Computed values

At the HSE06 ΔSCF on r2SCAN geometries level, a complex of a F dopant on a Te site and a missing Cd atom in zinc-blende CdTe (charge +1, atom: Te with 1 Te at 2.81 Å and 2 Cd at 2.87 to 2.91 Å, 2.2 Å from the defect) (remark: such values missed their lab check, which had only other elements) shows a Te 3d core-level shift relative to the perfect crystal of 0.76 eV.
According to RPBE//rev-vdW-DF2, Rh–(cyclic CH₂CHCHCHCHCH) fragment on the Rh(100) surface (remark: the same calculation in rev-vdW-DF2 missed its lab check; a bond is so stretched that an adsorbate may be little more than its pieces) has a formation energy, ΔE_form, using solid Rh, CH₄ gas and H₂ gas as references of 7.09 eV.
According to RPBE//r2SCAN+rVV10, the reaction Si (adatom) + Ga (top layer) → Si (top layer) + Ga (adatom) (an adatom's exchange into the top layer) on clean (110)-oriented GaP surface (A = 1.25 nm² per surface cell) (remark: not checked against measurements) has a reaction barrier, largest energy increase from a minimum to a saddle of 0.47 eV and a reverse reaction barrier, largest minimum-to-saddle-point rise of 1.64 eV.
At the HSE06 on r2SCAN geometries level, a Ga atom (bonded to 4 O at 1.84 to 1.87 Å) in a-InGaZnO (In:Ga:Zn = 2:3:1) (undefected host, quenched structure no. 3) (remark: such values missed their lab check; a learned potential made the glass) shows a C_Q (e²qQ/h) of ⁷¹Ga of -14.0 MHz.
At the PBEsol on HSE06 geometries level, a Si dopant on a B site in hexagonal BN (at the measured lattice, charge 0, spin 1/2, about C3v symmetry, nucleus: N with 2 B at 1.43 Å and 1 Si at 1.69 Å, 1.69 Å from the atom with the most spin, mean of 3 alike) shows a ¹⁴N Fermi contact hyperfine constant of 18.4 MHz, a ¹⁴N anisotropic hyperfine constant b (A∥ = a + 2b) of 3.26 MHz, a quadrupolar coupling constant CQ for nitrogen-14 of -1.26 MHz and an atomic spin population (Voronoi partitioning) of 0.064 electrons.
At the PBE0-D3(BJ) on r2SCAN+rVV10 geometries level, the reaction Si-C + HCl → Si-Cl + H-C of one molecule with one Si-C bond in amorphous SiC:H dielectric whose H atomic fraction is 42% (represented by Si₄₀C₄₄H₆₀) (scissile Si–C bond of 1.88 Å, picked for low TS energy, attacked Si bound to 3 C and 1 Si, leaving C bound to 2 H and 2 Si at angles of 111°, 111° and 112° to the bond) (remark: not checked against measurements; the glass is a bond-switching model) shows a pre-reactive complex energy relative to the separated reactants (free molecule and empty glass) of -0.35 eV.
According to r2SCAN-D4/SMD//B3LYP-D4 with no outer waters, the aqueous conversion of [TiO(C5H7O2)2(H2O)] (distorted octahedral, singlet, ligand bound by 4 carbonyl O) to [TiO(C5H7O2)2] (square pyramidal, singlet, ligand bound by 4 carbonyl O) (balanced by liquid water; ligand, in any protonation state: acetylacetonate) (remark: not checked against measurements) has a Gibbs energy change under standard-state conditions at 25 °C of -2.8 kJ/mol.
According to r2SCAN, an O atom (bonded to 1 In and 2 Ga; 2.64 Å from the defect) at an O vacancy with one H 2.8 Å away (charge -1; as H on metal; the missing O was bonded to 3 Ga; the metals nearest to the vacant site are Ga at 1.5 Å, Ga at 1.7 Å, Ga at 2.2 Å, Ga at 3.2 Å and Ga at 3.3 Å) in amorphous In-Ga oxide (In:Ga = 1:5) (remark: such values missed their lab check; a learned potential made the glass; metals trap two of the electrons, and in HSE06 such forms are almost never as stable as charge +1) has a ¹⁷O NMR quadrupolar coupling parameter C_Q of 4.70 MHz and a quadrupolar asymmetry of 0.85.
According to r2SCAN, interstitial Pt in a-SiN:H with 20 at.% H (charge state +3, averaged over the lowest-energy site in each cell) (remark: the glass is a bond-switching model; charge or spin leaves the guest in some cells; the guest binds to a flaw of the glass in some cells) has a Bader partial charge of platinum of -0.08 e and a N↑ − N↓ of 1 μB.
At the harmonic transition-state theory on optB88-vdW//rev-vdW-DF2 level, the reaction Co(acac)2* → Co(CH3C(O)CHC(CH2)O)(acac)* + H* on Co/Si-terminated CoSi(100) precovered with 1.9 acac per nm² (1.56 nm² cell, acac: acetylacetonate) (remark: the same calculation in rev-vdW-DF2 missed its lab check on clean surfaces' barriers; any barrier to entering the layer is left out; may be too fast, as any rise to the separated fragments isn't counted) shows a decadic logarithm of the reactive sticking coefficient at 300 °C in the absence of blocking by the layer of -5.5.
At the rev-vdW-DF2//r2SCAN+rVV10 level, the ligand transfer F* + SnCl4 → Cl* + SnFCl3, which hands Cl to a top Hf atom (originally bonded to 5 F and 3 O) on fluorinated monoclinic HfO2(-111), with 18.3 F per nm² (1.31 nm² cell) (remark: r2SCAN+rVV10 missed its lab check on barriers; a higher saddle may lie on the way; a lower path may exist; the saddle may be that of another motion; the starting site has a lower form; the surface is metastable, as it has a lower form) shows an activation barrier relative to the adsorbed state of 0.83 eV, an ETS relative to the separated reactants of 0.43 eV and a reverse barrier from the adsorbed products of 0.56 eV.
At the r2SCAN+rVV10 level, GaMe3 adsorbed on hydroxylated α-Al2O3(0001), with 5.1 terminal OH and 5.1 bridging OH per nm² (coverage 0.73 per nm², intact) shows an adsorbate net charge from Bader analysis of -0.03 e and a ΔE_vac on adsorption of 0.15 eV.
According to r2SCAN+rVV10, Al-doped layered hexagonal Zn₀.₆₇Mg₀.₃₃O with charge-compensating cation vacancies (Al on 12.5%, vacancies on 6.25% of cation sites), layers held flat (zero stress, one Zn₂₃Mg₁₆Al₆O₄₈ special quasirandom structure (SQS)) has a crystal volume per cation-sublattice site of 21.46 Å3 and a lattice parameter ratio c/a of 1.247.
According to binary-encounter-Bethe (BEB) theory on G0W0 levels//ωB97X-D3(BJ), gaseous Si(NCO)2 (name: bis(isocyanato)silicon) (remark: not checked against measurements) has an electron-impact TICS at 70 eV of 11.9 Å², an electron-impact TICS at 100 eV of 11.9 Å², an electron-impact TICS at 200 eV of 9.92 Å², an electron-impact TICS at 500 eV of 6.04 Å² and an electron-impact TICS at 1000 eV of 3.72 Å².
According to CCSD(T)//ωB97X-D3(BJ), the gas-phase protolysis MoO(CH3O)2Cl2 + CH3OH → MoO(CH3O)3Cl + HCl (remark: the same calculation in ωB97M-V missed its lab check on transition metals' reaction enthalpies) has a reaction enthalpy ΔHr (298 K) of 16.6 kJ/mol.
According to HSE06 on r2SCAN geometries, an O atom (bonded to 2 In and 1 Ga; 3.32 Å from the defect) at an O vacancy holding one H (charge -1; as H on metal; the missing O was bonded to 1 In, 1 Ga and 2 Zn; nearest metals Ga at 1.8 Å, Zn at 2.1 Å, In at 2.4 Å, Zn at 2.7 Å and Ga at 3.2 Å) in a-InGaZnO (In:Ga:Zn = 3:2:1) (remark: such values missed their lab check; a learned potential made the glass; it may ionize in a larger cell; metals trap two of the electrons, and in HSE06 such forms are almost never as stable as charge +1) has a ¹⁷O NMR quadrupolar coupling parameter C_Q of 4.08 MHz.
According to LAK on r2SCAN geometries, a Ga atom (neighbours O at 1.86, 1.87 and 1.89 Å; nearest metal Zn at 2.90 Å; 1.8 Å from the defect) with the most spin in its sphere at an O vacancy holding one H (charge 0; as H on metal; the missing O was bonded to 1 Ga and 2 Zn; nearest metals Zn at 1.7 Å, Ga at 1.8 Å, Zn at 2.1 Å, Zn at 3.1 Å and Zn at 3.2 Å) in a-InGaZnO (In:Ga:Zn = 1:1:4) (remark: not checked against measurements; a learned potential made the glass; it may ionize in a larger cell; the isotropic part lacks core polarization; this form is never the stable one in HSE06) has an isotropic average Tr(A)/3 of the ⁶⁹Ga hyperfine tensor of 2938 MHz, a ⁶⁹Ga principal hyperfine coupling (smallest in magnitude) of 2859 MHz, an intermediate-magnitude principal component of the gallium-69 hyperfine interaction of 2861 MHz and a largest-magnitude principal value of the ⁶⁹Ga hyperfine tensor of 3095 MHz.
At the PBE0-D3(BJ)//ωB97X-D3(BJ) level, the gas-phase ion-pair formation e⁻ + SiCl(NMe2)2 → SiCl(NMe2)⁻ + NMe2⁺ (rearranged) + e⁻ (remark: not checked against measurements) shows a thermochemical onset at 0 K of 7.54 eV.
At the harmonic transition-state theory on RPBE//rev-vdW-DF2 level, Al(CH₃)₂I* → Al(CH₃)₂* + I* on D0₂₃-ZrAl₃(110), Al-terminated shows a log10(k1/s⁻¹), forward step, T = 200 °C of 12.0, a log10(k1/s⁻¹), forward step, T = 300 °C of 12.1, a log10(k1/s⁻¹), forward step, T = 400 °C of 12.2, a log10 of the reverse rate constant in s⁻¹ at 300 °C, per site at unit coverages of 8.4 and a reactive sticking coefficient at 300 °C (log10) of -1.8.
At the RPBE ΔSCF on r2SCAN+rVV10 geometries level, a surface Ti atom (bonded to 2 H and 9 Ti, and to Si of the adsorbate; 0.2 Å above the adsorbate-free surface's top heavy atom) beside the adsorbed product of the step SiH4 → SiH3* + H* on clean Ti(0001) (at a coverage of 0.84/nm²) (remark: its lab check passed, but had no case like this; the product may have lower forms) shows a Ti 2p3/2 binding energy (referenced to the Fermi level, calibrated to one measured line) of 453.74 eV and a Ti 2p3/2 CLS relative to the substrate component of 0.00 eV.
At the RPBE on r2SCAN geometries level, interstitial Na diffusion in NiSi₂ in Fm3̄m (remark: not checked against measurements) shows a migration barrier in all three dimensions of 1.95 eV and a formation energy of the highest transition state for Na migration, referenced to bulk Na of 5.14 eV.
At the harmonic transition-state theory on optB88-vdW//rev-vdW-DF2 level, the reaction Ta(NH3)Cp(CO)3* → TaCp(CO)3* + NH3* on N-terminated ε-TaN(10-11) (remark: the same calculation in rev-vdW-DF2 missed its lab check on barriers) shows a log10(k1/s⁻¹), forward step, T = 200 °C of 13.0, a log10(k1/s⁻¹), forward step, T = 300 °C of 13.1, a log10(k1/s⁻¹), forward step, T = 400 °C of 13.1 and a log10 of the reverse rate constant in s⁻¹ at 300 °C, per site at unit coverages of -3.2.
According to rev-vdW-DF2, WS2 in P63/mmc (2H polytype, in shear on (0001) along [2-1-10], other stresses relaxed) has a true shear stress τ at γ = 1.4% of 0.23 GPa, a true shear stress τ at γ = 3.5% of 0.51 GPa, a true shear stress τ at γ = 5.2% of 0.64 GPa, a true shear stress τ at γ = 6.1% of 0.68 GPa, a true shear stress τ at γ = 7% of 0.69 GPa and a true shear stress τ at γ = 7.9% of 0.67 GPa.
According to r2SCAN, a Zn atom (bonded to 5 O; to 4 O without the defect; 2.34 Å from the defect) at an O vacancy with one H 3.7 Å away (charge -1; as H on metal; the missing O was bonded to 2 In and 2 Zn; the metals nearest to the vacant site are Zn at 1.8 Å, In at 2.0 Å, Zn at 2.3 Å, In at 2.7 Å and In at 3.4 Å) in a-InGaZnO (In:Ga:Zn = 5:1:6) (remark: such values missed their lab check; a learned potential made the glass; it may ionize in a larger cell; metals trap two of the electrons, and in HSE06 such forms are almost never as stable as charge +1) has a QCC C_Q for Zn-67 of 33.5 MHz and a quadrupolar asymmetry of 0.29.
At the PBE0-D3(BJ)//ωB97X-D3(BJ) level, the gas-phase dissociative ionization e⁻ + GeMe3(SMe) → GeMe3 + SMe⁺ (rearranged) + 2 e⁻ (remark: not checked against measurements) shows a thermochemical onset at 0 K of 11.33 eV.
At the ωB97X-D3(BJ) level, the gas-phase protolysis MoBr4 + (CH3)2NNH2 → Mo(CH3N(CH3)NH)Br3 + HBr shows a 298 K reaction entropy at 1 bar of -16.8 J/(mol K) and a ΣZPE(products) − ΣZPE(reactants) of -12.3 kJ/mol.
According to r2SCAN+rVV10, the band of the antisymmetric deformation of CH3 bonded to N (the lower in wavenumber of 2 such; 2 modes per cell) at the reacting site before the step NMe2* + H* → HNMe2 (earlier: HNMe2 dissociates at a bond to H) on clean Ru(0001) (in-plane cell area of 1.0 nm²) (remark: not checked against measurements) has an infrared intensity I⊥ (per cell, field perpendicular to the surface plane) of 0.0 km/mol.
At the r2SCAN+rVV10//rev-vdW-DF2 level, the elementary step CHNC* → CH* + CN* on CoSi₂(110) with mixed Co/Si termination (remark: the same calculation in rev-vdW-DF2 missed its lab check) shows a forward activation barrier from the adsorbed reactant of 1.26 eV.
According to r2SCAN+rVV10, Sb2Te3 in R-3m (tetradymite structure, in shear on (0001) along [1-100], other stresses relaxed) has a deformation energy (1.4% strain in shear) of 0.3 meV atom⁻¹, a deformation energy (3.5% strain in shear) of 1.8 meV atom⁻¹, a deformation energy (4.4% strain in shear) of 2.6 meV atom⁻¹, a deformation energy (5.2% strain in shear) of 3.5 meV atom⁻¹, a deformation energy (6.1% strain in shear) of 4.3 meV atom⁻¹ and a deformation energy (7% strain in shear) of 5.2 meV atom⁻¹.
According to r2SCAN, α-Ga2O3 (R-3c) with Hf on 3.12% of the Ga sites (1.3×10²¹ cm⁻³) (periodic array of neutral dopants, at the undoped r2SCAN lattice) (remark: not checked against measurements) has an average linear lattice strain if the cell were allowed to relax of 0.574 %, a c-axis strain εc for an unconstrained cell of 0.566 %, an in-plane lattice strain (⊥ c) on relaxing the cell of 0.579 %, a (Δa/a)/N_dopant of 4.43 Å3 and a calculated ΔEg from dopant-induced strain only of -0.193 eV.
According to LAK + defect scattering theory, interstitial N next to a vacancy of Ta in Ta in Im-3m has a dilute-limit defect resistivity per at.% of 10.2 μΩ cm per at.%.
At the r2SCAN+rVV10 level, the etch step (*Ge)2(*GeI)GeI → the surface without it + GeI2(g) (GeI2 leaving, with its neighbour's I; once the site has reacted with 1 I2) on clean p(2×2)-reconstructed Ge(100) surface with buckled dimers (surface area of 1.28 nm² per cell) (remark: this method missed its lab check on barriers; a structure isn't fully relaxed; for the first to leave a perfect terrace; the products lie above the transition state; the saddle covers only part of the step) shows a barrier height of 1.62 eV.